DFT results

crystal; space group; theory; result
hexagonal NiTi2V2N3; No. 194; r²SCAN; formation energy -1.27 eV/atom
monoclinic RuWO6; No. 12; r2SCAN+rVV10; formation energy -1.38 eV/atom
rhombohedral Mg6Bi3As; No. 148; HSE06 with spin-orbit coupling; "excess of the least direct gap over the band gap by HSE06 with spin-orbit coupling 0.00 eV; narrowing of HSE06's band gap by spin-orbit coupling 0.38 eV"
usovite-type Ba2CaCoFe2F14; -; r2SCAN+U; net moment per magnetic atom with spins free to turn 2.33 μB